Calculated properties

crystal; symmetry; system; method; result; expt.
BiSb₃S₂Te₄; #8; neutral Sb vacancy (V_Sb) (site 2 of 3), 30-atom cell, μi = μi(pure element); PBE+D3(BJ); E_form 1.9 eV; -
B11SiAs2; P1; far pair; LAK; "theoretical width of the largest electronic gap close to EF 2.200 eV; theoretical electronic gap between occupied and empty levels 0.000 eV"; -
ordered In₀.₅Al₀.₅N; #26; (010) slab, 17.3 Å thick layer; HSE06@PBE; theoretical band gap Eg 2.2 eV; In0.5Al0.5N (alloy, wurtzite, P63mc): optical gap 2.56 eV (film, sputtered on sapphire, degenerate n-type 10^20-10^21 cm-3, Burstein-Moss shifted)
In₂Ga₂PAs₃; #25; -; HSE06; theoretical band gap Eg 1.0 eV; -